Simulation summary

Q: What does r²SCAN give for a Ge2O≡Si• center near the interface of HfO<sub>2</sub>/SiO<sub>2</sub> with Si<sub>0.75</sub>Ge<sub>0.25</sub>(001) coherently strained to Si (0.4 Å into the Si0.75Ge0.25 from interface 4, the lower (001) face of Si0.75Ge0.25 against SiO2, total charge 0, reaction: among the atoms of Si-H + HCl, a step that breaks Si-H, O-H and Hf-Cl and forms Si-Cl and H-H) (remark: one path at one site in one model; a more direct path may be much lower; not checked against measurements)?
A: The energy of the transition state relative to the neutral passivated site alone and HCl in the gas is 0.45 eV.